Simulation summary

Formula & Space group & Case & Method & Electron affinity [eV] \\
\hline
HgP$_{2}$ (0 0 1) & P4$_{3}$2$_{1}$2 & slab thickness = 4.9 Å & HISS & 3.21 \\
In$_{5}$PAs$_{2}$Sb$_{2}$ (1 0 0) & I-4m2 & slab thickness = 4.4 Å & DFT-LDA & 3.99 \\
potassium peroxide (1 1 0) & Cmce & slab thickness = 9.6 Å & PBEsol+D3(BJ) & 0.93 \\
In$_{5}$PAs$_{3}$Sb (1 0 0) & Imm2 & slab thickness = 8.7 Å & HSEsol & 3.90 \\
Sb2OSSe & No. 12 & two-dimensional crystal, layer number N = 1 & r2SCAN+D3(BJ)-ATM & 3.31 \\
RhTaO$_{4}$ (0 0 1) & P2/c & slab thickness = 10.2 Å & hybrid DFT (HSE06) & 4.94 \\
CaO2 & Pna21 & (010) surface, 5.4 Å film & SCAN & 1.17 \\
Ga$_{3}$AlPSb$_{3}$ (11-20) & P3m1 & slab thickness = 10.5 Å & DFT-LDA & 4.01 \\